Computed values

[r2SCAN+rVV10] Tl4Ba3O5 (space group P-3m1): density = 8.21 g/cm³, cohesive energy = 4.27 eV/atom
[DFT-r2SCAN] Cs2PdI5 (space group P4/mmm): density = 4.47 g/cm³, energy above competing phases = 7 meV/atom, cohesive energy = 2.49 eV/atom
[DFT-PBE] TlInTe2 (space group P42/mmc): density = 6.55 g/cm³, energy above competing phases = 58 meV/atom, cohesive energy = 2.60 eV/atom, states at Fermi level = 0.17 per eV per atom
[r2SCAN+U+rVV10] Cr2VO6 (space group P21): density = 4.81 g/cm³, energy above competing phases = 16 meV/atom, states at Fermi level = 0.06 per eV per atom
[DFT-PBE] ScTiFe4 (space group P-3m1): density = 6.52 g/cm³, energy above competing phases = 16 meV/atom, cohesive energy = 5.12 eV/atom, states at Fermi level = 0.86 per eV per atom
[DFT-PBE] CsSbCl6 (space group C2/c): density = 2.81 g/cm³, energy above competing phases = -64 meV/atom, cohesive energy = 2.63 eV/atom
[DFT-r2SCAN] Mg2AlSi2N5 (space group Cmc21), without spin polarization: density = 3.17 g/cm³, cohesive energy = 5.38 eV/atom
[DFT-r2SCAN] BaMgSi (space group P21/m): density = 3.69 g/cm³, energy above competing phases = 44 meV/atom, cohesive energy = 3.24 eV/atom [experiment: BaMgSi (anti-PbFCl type, P4/nmm): density = 3.81 g/cm³ (directly measured density)]
[DFT-PBE] MnCl2 (space group C2/m): density = 3.06 g/cm³, energy above competing phases = 24 meV/atom, cohesive energy = 3.34 eV/atom [experiment: MnCl2 (R-3m): cohesive energy = 3.5 eV per atom (heats of formation); MnCl2 (scacchite, R-3m): density = 2.98 g/cm³ (specific gravity)]
[r2SCAN+U] NiFeO(AsO4) (space group P4122): density = 4.73 g/cm³
[DFT-r2SCAN] Be2B2O5 (space group Ccc2): density = 2.95 g/cm³, cohesive energy = 6.49 eV/atom
[rev-vdW-DF2] LiSnF3 (space group P63mc): density = 4.36 g/cm³, energy above competing phases = 16 meV/atom